Compound, Symmetry, System, Method, net μ_spin per cell [μB], Highest spin magnetic moment among all atomic sites [μB]
SrTl2SnCl6, R3, "substitutional Cd impurity at the Tl site (site 2 of 2), 1 in 8", r2SCAN, 1, 0.267
gillardite (H6Cu3NiO6Cl2), -, "neutral vacant O site, 36-atom cell", r2SCAN+rVV10, 8, 1.693